Calculated properties

LaMg5 in F-43m | PET-OMAD-S (machine-learned potential) | min. optical phonon freq. at Γ (imag. as negative): 99.67 cm⁻¹
Ti3Pd4 in I4/mmm | PET-OMat-S (machine-learned potential) | min. optical phonon freq. at Γ (imag. as negative): 78.27 cm⁻¹
PtNi3Si2 in P-6m2 | MACE-MPA-0 (machine-learned potential) | min. optical phonon freq. at Γ (imag. as negative): -111.8 cm⁻¹
Eu3ScPt4 in P4/mmm | PBEsol | min. optical phonon freq. at Γ (imag. as negative): 36.36 cm⁻¹
IrCo4 in I4/m | PET-OMat-S (machine-learned potential) | min. optical phonon freq. at Γ (imag. as negative): 148.8 cm⁻¹
YGaF6 in Fm-3m | SevenNet-0 (machine-learned potential) | min. optical phonon freq. at Γ (imag. as negative): -31.08 cm⁻¹
VTaCS2 in P3m1 | HSE06+D3(BJ) | min. optical phonon freq. at Γ (imag. as negative): 156.1 cm⁻¹
SbAsTe3 in C2/m | rVV10 | min. optical phonon freq. at Γ (imag. as negative): -48.84 cm⁻¹
Nb2TiWC4 in P3m1 | MACE-MPA-0 (machine-learned potential) | min. optical phonon freq. at Γ (imag. as negative): 90.30 cm⁻¹
BYNO (Ba2YNbO6) in Fm-3m, uniaxial strain ∥ [111]: +1%, transverse dimensions constant | PBEsol | min. optical phonon freq. at Γ (imag. as negative): -98.65 cm⁻¹ | mean clamped-ion dielectric constant: 4.874 | long-wavelength refractive index n∞ averaged over polarisation directions: 2.208 | ne − no: 0.002
WSnPt2S8 in C2/m | GFN1-xTB (tight binding) | min. optical phonon freq. at Γ (imag. as negative): -84.21 cm⁻¹
indium nitride (InN), +0.75% equibiaxial strain in (0001) | PET-OMat-S (machine-learned potential) | min. optical phonon freq. at Γ (imag. as negative): 88.64 cm⁻¹